Q: What does LDA give for GaBi (Pm-3m)?
A: The E_form is 0.11 eV per atom.

Q: What does SevenNet-l3i5 (machine-learned potential) give for rhombohedral NbMoSi3C5 (R3m)?
A: The E_form is 0.07 eV per atom.

Task: estimate the r2SCAN+SOC result for orthorhombic Sr2PdPtAu2Al4 (Amm2) (remark: doubtful: it includes the strain energy of another functional's geometry).
Answer: E_form -0.82 eV per atom

Q: What does N12 give for rhombohedral Rb2K2ZnBi2 (R-3m)?
A: The E_form is -0.21 eV per atom.